Crystal	Symmetry	Method	Shear modulus [GPa]	E [GPa]
YbLuGa4	P-3m1	r²SCAN	36	92